Computed values

Ca2V2O7 (space group P-1) by HSEsol => cell volume per atom 12.8 Å³/atom
BaSn2Br6 (space group P-31m) by HSE06+D3 => cell volume per atom 36.9 Å³/atom
CaB2C2 (space group I4/mcm) by r²SCAN => cell volume per atom 10.5 Å³/atom
BaCdSe2 (space group Pnma) by r2SCAN+rVV10 => cell volume per atom 29.6 Å³/atom